{"formula": "Pd5Ti2 (0 0 1)", "sg": "C2/c, no. 15", "case": "3.5-Å-thick slab", "xc": "SevenNet-0 (machine-learned potential)", "surface energy [J/m²]": 1.47}
{"formula": "MnP-type PdSi", "sg": "Pnma", "case": "(110) surface, 4.4 Å film", "xc": "PET-OMat-S (machine-learned potential)", "surface energy [J/m²]": 1.23}
{"formula": "As2Cs3Na2Rb (11-20)", "sg": "P3m1, no. 156", "case": "8.1-Å-thick slab", "xc": "DFT (r2SCAN)", "surface energy [J/m²]": 0.28}
{"formula": "Mg6NSi2 (1 1 1)", "sg": "Fm-3m, no. 225", "case": "4.9-Å-thick slab", "xc": "PET-OMat-S (machine-learned potential)", "surface energy [J/m²]": 0.65}